Pd replacing Hf in monoclinic hafnia (net spin 0 μB at charge -2 and 1 μB at charge -3) was studied in HISS + one-dimensional multiphonon theory with HSE06 coupling (remark: other routes probably dominate; such values missed their lab check badly, and real capture can be far faster), where its direct multiphonon capture cross-section at 300 K (electron capture at charge -2) equals 1.3e-21 cm².
Rh at an interstitial site in β-silicon nitride (net spin 1 μB at charge 0 and 0 μB at charge -1) was studied in r2SCAN + one-dimensional multiphonon theory with HSE06 coupling (remark: the carrier changes its orbital on the way; such values missed their lab check badly, and real capture can be far faster), where its direct multiphonon capture cross-section at 300 K (electron capture at charge 0) equals 8.9e-18 cm².
O replacing C neighboring a Si vacancy defect in 4H-silicon carbide (on the hexagonal site of C and the quasi-cubic site of Si, net spin 2 μB at charge 0 and 1 μB at charge -1) was studied in HISS + one-dimensional multiphonon theory with HSE06 coupling (remark: from an extrapolated curve; other routes probably dominate; such values missed their lab check badly, and real capture can be far faster), where its direct multiphonon capture cross-section at 300 K (electron capture at charge 0) equals 3.7e-20 cm².
Cr on Al's site in α-Al2O3 in R-3c (net spin 3 μB at charge 0 and 4 μB at charge -1) was studied in DD-r2SCAN + one-dimensional multiphonon theory with HSE06 coupling (remark: from an extrapolated curve; such values missed their lab check badly, and real capture can be far faster), where its direct multiphonon capture cross-section at 300 K (electron capture at charge 0) equals 1.7e-18 cm².
Mn replacing Ga in alpha-gallium nitride (net spin 4 μB at charge 0 and 5 μB at charge -1) was studied in HISS + one-dimensional multiphonon theory with HSE06 coupling (remark: other routes probably dominate; such values missed their lab check badly, and real capture can be far faster), where its direct multiphonon capture cross-section at 300 K (hole capture at charge -1) equals 2.1e-19 cm².
Interstitial N in beta-Ga2O3 in C2/m (net spin 1 μB at charge 0 and 0 μB at charge -1, in a metastable form at charge 0) was studied in r2SCAN + one-dimensional multiphonon theory with HSE06 coupling (remark: the carrier changes its orbital on the way; such values missed their lab check badly, and real capture can be far faster), where its direct multiphonon capture cross-section at 300 K (electron capture at charge 0) equals 1.2e-16 cm².
Sb on Si's site next to interstitial H in diamond cubic Si in Fd-3m (net spin 0 μB at charge +2 and 1 μB at charge +1) was studied in HISS + one-dimensional multiphonon theory with HSE06 coupling (remark: one charge is never the lowest (negative U); the pair isn't bound at some charges; from an extrapolated curve; other routes probably dominate; such values missed their lab check badly, and real capture can be far faster), where its direct multiphonon capture cross-section at 300 K (electron capture at charge +2) equals 9.4e-19 cm².
Within HSE06 + one-dimensional multiphonon theory, S on O's site in monoclinic ZrO2 in P21/c (on the O site with 3 Zr neighbours at a mean 2.09 Å, net spin 0 μB at charge +4 and 1 μB at charge +3) (remark: it has rearranged away from the named sites; one charge is never the lowest (negative U); one vibration describes it poorly; the host also self-traps holes; the repulsion is overstated; depends on where the coupling is taken; such values missed their lab check badly, and real capture can be far faster) is found to have a direct multiphonon capture cross-section at 300 K (hole capture at charge +3) of 3.3e-22 cm², a direct multiphonon capture cross-section at 150 K (hole capture at charge +3) of 3.2e-24 cm², a direct multiphonon capture cross-section at 450 K (hole capture at charge +3) of 2.9e-21 cm², a direct multiphonon capture coefficient at 300 K (hole capture at charge +3) of 2.1e-15 cm³/s and an activation energy of the capture cross-section near 300 K (hole capture at charge +3) of 0.15 eV.
Within DD-r2SCAN + one-dimensional multiphonon theory with HSE06 coupling, Hg on Ga's site in InGaZnO4 in P2/m (with its cations ordered, net spin 1 μB at charge 0 and 0 μB at charge -1) (remark: such values missed their lab check badly, and real capture can be far faster) is found to have a direct multiphonon capture cross-section at 300 K (electron capture at charge 0) of 2.9e-21 cm².